DFT results

amorphous InGaZnO4 cooled from the melt at 270 K/ps, O atom (bonded to 2 In, 1 Ga and 1 Zn at 1.83 to 2.40 Å), defect-free, melt-quenched sample 6 by r²SCAN with semicore states (remark: such values missed their lab check; a learned potential made the glass) → ¹⁷O quadrupolar coupling constant C_Q 2.47 MHz